Calculated properties

The reaction PH3(g) + CH3* → PH2* + CH4(g) (exchange with a surface group; the molecule's H atom bonds to the surface group's C atom, and the rest of the molecule stays on the surface) at a surface Al atom on otherwise unpassivated AlSb(110) surface (neighbouring Sb site occupied by H, cell area 1.61 nm²) was studied in r2SCAN+rVV10, where its net charge of the reacting Al atom from Bader analysis of the transition state equals 1.93 e, its net charge of the reacting C atom from Bader analysis of the transition state equals -0.66 e, its net charge of the reacting P atom from Bader analysis of the transition state equals 0.48 e and its net charge of the reacting H atom from Bader analysis of the transition state equals 0.21 e.

Within r2SCAN+rVV10, the reaction N2H4(g) → NH2* + NH2* (dissociative adsorption; NH2 goes to the Al adatom and NH2 to the N rest atom) at an adatom and the nearest rest atom (bare Al and bare N) on clean AlN(000-1)-2×2 with Al adatoms (1.00 nm² cell) is found to have a net charge of the reacting Al atom from Bader analysis of the transition state of 2.49 e.